Calculated properties

compound & space group & method & ⟨d⟩ from the Re site to its 6 NNs [angstrom] \\
\hline
Re4Se3Te5 & Cm & r²SCAN+rVV10 & 2.649 \\